Simulation summary

[DFT-r2SCAN] Ir5V (Cmmm): formation energy = -0.35 eV per atom